Computed values

- monoclinic IGZO [P2/m, no. 10], O self-interstitial (Oᵢ), Ga and Zn ordered in rows, charge 0, C1 but nearly Cs symmetry, local vibrational mode: the only one, mainly a stretch of O-O: r²SCAN share of the mode's kinetic energy (on an O 1.45 Å from the defect's O) 0.54, share of the mode's kinetic energy (on the defect's O) 0.46
- 4H-SiC [P63mc], P on Si's site next to interstitial N, 4H polytype, charge 0, Cs symmetry, local vibrational mode: the 2nd highest of 3: r²SCAN (remark: may lie within the host's longitudinal optical band) share of the mode's kinetic energy (on a C 1.42 Å from the defect's N) 0.42, share of the mode's kinetic energy (on the defect's N) 0.28, share of the mode's kinetic energy (on the defect's P) 0.13, angle of the motion from the c axis (for the defect's N) 45 degrees
- beta-Si3N4 [P63/m], C on Si's site next to Hf on Si's site, charge +1, C1 symmetry, local vibrational mode: the highest of 3, mainly a stretch of N-C: r²SCAN share of the mode's kinetic energy (on the defect's C) 0.62, share of the mode's kinetic energy (on an N 1.35 Å from the defect's C) 0.28, share of the mode's kinetic energy (on an N 1.38 Å from the defect's C) 0.04, angle of the motion from the c axis (for the defect's C) 26 degrees
- baddeleyite-type hafnia, Si-for-Hf substitution (SiHf), charge -1, C1 symmetry, local vibrational mode: the 2nd highest of 2, mainly a stretch of O-Si: r²SCAN (remark: may lie within the host's longitudinal optical band) share of the mode's kinetic energy (on an O 1.67 Å from the defect's Si) 0.62, share of the mode's kinetic energy (on the defect's Si) 0.20